At the vdW-DF level, Ag$_2$CuAu$_3$ (No. 156) shows a density of electronic states g(E) within roughly 0.2 eV on either side of the Fermi level of 0.285 states/eV per atom. At the HSE level, UAu$_2$ (No. 65) (+3% isotropic strain within the (001) plane) shows a density of electronic states g(E) within roughly 0.4 eV on either side of the Fermi level of 0.564 states/eV per atom and a direction-averaged in-plane stress σ$_{ip}$ (positive for tension) of 7.109 GPa. At the GGA-PBEsol level, Mo$_3$Ir$_4$Co (No. 35) shows a formation energy of -0.10 eV/atom. According to HSE, BiTe (No. 225) (+1.5% (001) biaxial strain, out-of-plane dimension fixed) has a density of electronic states g(E) within roughly 0.2 eV on either side of the Fermi level of 0.769 states/eV per atom and a mean Fermi velocity ⟨v$_F$⟩ of 12.30 10⁵ m/s. At the r²SCAN level, SrOsFeO$_6$ (No. 162) (remark: not the ground state) shows a total magnetic moment per atom of 0.32 Bohr magnetons per atom. At the rVV10 level, C$_{12}$H$_{24}$N$_2$Te$_2$ (No. 2) shows a bulk modulus of 11 GPa. At the PET-OMat-S (machine-learned potential) level, Co$_6$Li$_2$CdSi$_3$ (No. 65) shows an isotropic shear modulus μ (Hill approximation) of 76.54 GPa, a Young's modulus (Voigt–Reuss–Hill average) of 190.6 GPa, a ν$_{VRH}$ of 0.245, a longitudinal sound velocity v$_l$ (polycrystalline) of 5.834 km/s, a transverse wave speed c$_T$ in a polycrystalline solid of 3.391 km/s and a Debye temperature Θ$_D$ from the average sound velocity of 493.0 K. At the HSE level, Ca$_4$CoSe$_5$ (No. 166) shows a total magnetic moment per atom of 0.30 Bohr magnetons per atom. At the PBEsol+D3(BJ) level, C$_4$H$_{12}$CuN$_2$O$_4$ (No. 14) (at a pressure of 2 GPa) shows a hole effective mass (harmonic mean over directions) of 4.844 m_0 and a largest on-site spin moment of 0.556 μB. At the HSE level, K$_4$HClBr$_2$ (No. 10) (remark: doubtful) shows a hole effective mass (harmonic mean over directions) of 5.062 m_0. At the GW (G₀W₀@PBEsol) level, AgSbS$_2$ (No. 62) (at a pressure of 3 GPa) shows a photon energy at which the absorption coefficient reaches 10 μm⁻¹ of 2.309 eV, a reflectance at 589 nm of 36.11 %, an index of refraction at 589 nm of 4.010, a k at 589 nm of 0.084, an index of refraction at 193 nm of 1.871 and a k at 193 nm of 1.837. According to r²SCAN, Hf$_4$PtPd (No. 123) (+1.5% (001) biaxial strain, out-of-plane dimension fixed) has a calculated bandgap energy of 0.00 eV. According to HSE, Ru$_3$Ir$_2$Ni$_2$ (No. 166) has a calculated bandgap energy of 0.00 eV. According to LDA, SiH$_8$ (No. 119) (at a pressure of 1 GPa) has an effective mass of electrons of 0.53 m_0. According to HSE, Ti2Nb4Mo8AlAg (C2/m) (-1.6% uniaxial strain along [100]) has a volume per atom of 15.9 Å³ per atom. According to PBEsol+U, CoPtF6 (R-3) has a total magnetic moment per atom of 0.38 Bohr magnetons per atom.